| Formula | Functional | Energy from the start [eV] |
|---|---|---|
| Si: silicon with 1 B added and 3 Si removed, in charge state −2, structure 908150 | PBEsol | -1.24 |